First-principles data

Task: estimate the PBEsol ΔSCF on r²SCAN geometries result for the Ca-P pair (Ca_Ga–P_N) in α-GaN (charge +1, atom: Ca with 3 N at 2.22 to 2.25 Å and 1 P at 2.64 Å, part of the defect) (remark: such values missed their lab check, which had only other elements).
Answer: Ca 2p binding energy minus that of calcium substituting for gallium in charge state -1 1.28 eV

Q: What does PBEsol ΔSCF on r²SCAN geometries give for Ca on Y's site next to a vacancy of O in cubic Y2O3 (Ia-3) (charge -1, on the Y site with 6 O at 2.28 Å, atom: Ca with 5 O at 2.33 to 2.37 Å, part of the defect) (remark: such values missed their lab check, which had only other elements)?
A: The Ca 2p binding energy minus that of calcium substituting for yttrium in charge state -1 is -0.37 eV.

Q: What does r²SCAN ΔSCF give for Ca on Hf's site next to interstitial Cu in monoclinic HfO2 (P21/c) (charge -3, atom: Ca with 7 O at 2.27 to 2.38 Å and 1 Cu at 2.58 Å, part of the defect) (remark: such values missed their lab check, which had only other elements)?
A: The Ca 2p binding energy minus that of calcium substituting for hafnium in charge state -2 is -0.23 eV, the Ca 2p BE shift due to initial-state effects, relative to the Ca-on-Hf defect at q = -2 is 0.06 eV and the core-hole screening contribution to the Ca 2p binding-energy shift with respect to substitutional Ca_Hf with charge -2 is -0.29 eV.

Task: estimate the PBEsol ΔSCF on r²SCAN geometries result for the Ca-Zr pair (Ca_Al–Zr_Al) in wurtzite AlN (#186) (charge 0, atom: Ca with 4 N at 2.19 to 2.23 Å, part of the defect) (remark: such values missed their lab check, which had only other elements).
Answer: Ca 2p binding energy minus that of calcium substituting for aluminum in charge state -1 0.63 eV